Cu₄Sb₄SeS₃Te₄ (#6) by PBEsol+D3(BJ) (remark: doubtful: it includes the strain energy of another functional's geometry) -> enthalpy of mixing ΔH_mix from the R3̄m end members CuSbSeTe and CuSbSTe 0.671 meV atom⁻¹
Cu₂Sb₂SeSTe₂ (#10) by HSE06+D3(BJ) (remark: doubtful: it includes the strain energy of another functional's geometry) -> enthalpy of mixing ΔH_mix from the R3̄m end members CuSbSeTe and CuSbSTe 0.728 meV atom⁻¹
Cu₄Sb₄Se₃STe₄ (#6) by HSE06+D3(BJ) (remark: doubtful: it includes the strain energy of another functional's geometry) -> enthalpy of mixing ΔH_mix from the R3̄m end members CuSbSeTe and CuSbSTe 0.761 meV atom⁻¹